Simulation summary

Q: What does harmonic transition-state theory on r2SCAN+rVV10//rev-vdW-DF2 give for the reaction Ru(dmbd)(CO)* → Ru(CO)* + dmbd* on Ru(10-11) (dmbd: 2,3-dimethylbutadiene) (remark: the same calculation in rev-vdW-DF2 missed its lab check on barriers; close to its periodic image, so may depend on the cell's size; a much lower path may exist; no saddle, and the path may rise further)?
A: The base-10 logarithm of the forward reaction rate constant in s⁻¹ at 200 °C is 1.0, the base-10 logarithm of the forward reaction rate constant in s⁻¹ at 300 °C is 3.1, the base-10 logarithm of the forward reaction rate constant in s⁻¹ at 400 °C is 4.6 and the 300 °C reverse rate constant per site at unit coverages, log10(k/s⁻¹) is 2.7.

Task: estimate the harmonic transition-state theory on optB88-vdW//rev-vdW-DF2 result for the reaction Si(CH3)2(OH)* → Si(CH3)(OH)* + CH3* on Mo(110) (remark: the same calculation in rev-vdW-DF2 missed its lab check on barriers).
Answer: base-10 logarithm of the forward reaction rate constant in s⁻¹ at 200 °C 6.8, base-10 logarithm of the forward reaction rate constant in s⁻¹ at 300 °C 7.8, base-10 logarithm of the forward reaction rate constant in s⁻¹ at 400 °C 8.6 and 300 °C reverse rate constant per site at unit coverages, log10(k/s⁻¹) 4.9

Task: estimate the harmonic transition-state theory on optB88-vdW//rev-vdW-DF2 result for the decomposition of surface-bound CH<sub>3</sub> to surface-bound CH<sub>2</sub> and hydrogen adatom on Rh(211) (remark: the same calculation in rev-vdW-DF2 missed its lab check on barriers).
Answer: base-10 logarithm of the forward reaction rate constant in s⁻¹ at 200 °C 9.4, base-10 logarithm of the forward reaction rate constant in s⁻¹ at 300 °C 10.0, base-10 logarithm of the forward reaction rate constant in s⁻¹ at 400 °C 10.5 and 300 °C reverse rate constant per site at unit coverages, log10(k/s⁻¹) 8.6

Q: What does harmonic transition-state theory on r2SCAN+rVV10//rev-vdW-DF2 give for IrH(PF<sub>3</sub>)(a) → IrH(a) + PF<sub>3</sub>(a) on the iridium (111) surface (remark: the same calculation in rev-vdW-DF2 missed its lab check on barriers; an earlier saddle may be higher)?
A: The base-10 logarithm of the forward reaction rate constant in s⁻¹ at 200 °C is 5.4, the base-10 logarithm of the forward reaction rate constant in s⁻¹ at 300 °C is 6.6, the base-10 logarithm of the forward reaction rate constant in s⁻¹ at 400 °C is 7.5 and the 300 °C reverse rate constant per site at unit coverages, log10(k/s⁻¹) is 5.9.

Task: estimate the harmonic transition-state theory on optB88-vdW//rev-vdW-DF2 result for dissociation of adsorbed SiH<sub>2</sub>OC(CH<sub>3</sub>)(CHC(CH<sub>3</sub>)(O)) into adsorbed SiHOC(CH<sub>3</sub>)(CHC(CH<sub>3</sub>)(O)) and an adsorbed H atom on the (0001) surface of Co (remark: the same calculation in rev-vdW-DF2 missed its lab check on barriers; the barrier may be far too high, as the path may not begin at the reactant's lowest pose).
Answer: base-10 logarithm of the forward reaction rate constant in s⁻¹ at 200 °C 10.8, base-10 logarithm of the forward reaction rate constant in s⁻¹ at 300 °C 11.3, base-10 logarithm of the forward reaction rate constant in s⁻¹ at 400 °C 11.7 and 300 °C reverse rate constant per site at unit coverages, log10(k/s⁻¹) 10.2

Q: What does harmonic transition-state theory on r2SCAN+rVV10//rev-vdW-DF2 give for the reaction Al(N(CH3)2)3* + TiCpCl3* → Al(N(CH3)2)3Cl* + TiCpCl2* on Al-terminated Al3Ti(110) (remark: the same calculation in rev-vdW-DF2 missed its lab check on barriers; may include the slab's own magnetism)?
A: The log₁₀(k<sub>1</sub>/s⁻¹), forward step, per site with θ = 1 for each adsorbed reactant, T = 200 °C is -0.7, the log₁₀(k<sub>1</sub>/s⁻¹), forward step, per site with θ = 1 for each adsorbed reactant, T = 300 °C is 1.3, the log₁₀(k<sub>1</sub>/s⁻¹), forward step, per site with θ = 1 for each adsorbed reactant, T = 400 °C is 2.8 and the 300 °C reverse rate constant per site at unit coverages, log10(k/s⁻¹) is -2.3.

Task: estimate the harmonic transition-state theory on optB88-vdW//rev-vdW-DF2 result for the reaction Ti(N(CH3)2)2Cl* → Ti(N(CH3)2)2* + Cl* on Si-terminated C54-TiSi2(111) (remark: the same calculation in rev-vdW-DF2 missed its lab check on barriers).
Answer: base-10 logarithm of the forward reaction rate constant in s⁻¹ at 200 °C 6.5, base-10 logarithm of the forward reaction rate constant in s⁻¹ at 300 °C 7.6, base-10 logarithm of the forward reaction rate constant in s⁻¹ at 400 °C 8.5 and 300 °C reverse rate constant per site at unit coverages, log10(k/s⁻¹) 11.7

Task: estimate the harmonic transition-state theory on rev-vdW-DF2 result for the MoSi<sub>2</sub>(10-11) surface reaction MoF<sub>6</sub>* → MoF<sub>5</sub>* + F* (hexagonal crystal structure, Si-terminated slab) (remark: this method missed its lab check on barriers; the surface itself rearranges).
Answer: base-10 logarithm of the forward reaction rate constant in s⁻¹ at 200 °C 6.4, base-10 logarithm of the forward reaction rate constant in s⁻¹ at 300 °C 7.3, base-10 logarithm of the forward reaction rate constant in s⁻¹ at 400 °C 8.0, 300 °C reverse rate constant per site at unit coverages, log10(k/s⁻¹) 0.7 and log10 of the reactive sticking probability at 300 °C 0.0